Simulation summary

Formula; Case; Functional; Shortest bond from adsorbate Hf to surface Ru [Å]
tetrakis(dimethylamido)hafnium adsorbed on bare Ru(101̄0); non-dissociative adsorption, θ = 1.09 nm⁻²; rev-vdW-DF2; 2.80